First-principles data

Formula & Symmetry & System & Theory & Result \\
\hline
Hf$_{6}$PtAl$_{2}$ & P$\bar{6}$2m, #189 & at 2 GPa & PBEsol & DOS near E$_{F}$ (about ±0.2 eV) 0.844 states/eV per atom \\
TiZr2Si2 & P4/mbm & on the lattice of TiTa2Si2 & BLYP & DOS near E$_{F}$ (about ±0.2 eV) 0.917 states/eV per atom \\
SrNi$_{2}$As$_{2}$ & I4/mmm, #139 & - & HSE12s & DOS near E$_{F}$ (about ±0.2 eV) 0.355 states/eV per atom \\
NiCu$_{2}$In$_{4}$ & R$\bar{3}$m, #166 & (0001) plane strained biaxially by +1% & PBEsol & DOS near E$_{F}$ (about ±0.2 eV) 0.433 states/eV per atom; strain-induced change in total energy 0.969 meV per atom; average in-plane stress (tensile positive) 0.912 GPa \\
Ga$_{4}$N$_{3}$As & P3m1, #156 & (10$\bar{1}$0) plane strained biaxially by -1.5% & MS-PBEl & DOS near E$_{F}$ (about ±0.2 eV) 0.084 states/eV per atom \\
rock-salt ScSe & Fm$\bar{3}$m, #225 & - & MS-PBEl & DOS near E$_{F}$ (about ±0.2 eV) 0.608 states/eV per atom; average Fermi velocity 6.680 10⁵ m/s; total-energy difference E − E_P63/mmc 38.22 meV per atom \\
TiTaCN & R$\bar{3}$m, #166 & - & AM05 & DOS near E$_{F}$ (about ±0.2 eV) 0.340 states/eV per atom \\
NiAs-type NbS & P63/mmc & - & LDA & DOS near E$_{F}$ (about ±0.2 eV) 0.632 states/eV per atom; average Fermi velocity 5.290 10⁵ m/s \\